Simulation summary

According to DD-RSH-CAM, Ca_Al in tetragonal ordered In0.5Al0.5P (#115) has a minimum Ca–P interatomic distance in charge state 0 of 2.70 Å, an off-center distance of the Ca dopant, charge state 0 of 0.29 Å, a minimum Ca–P interatomic distance in charge state -1 of 2.69 Å and an off-center distance of the Ca dopant, charge state -1 of 0.02 Å.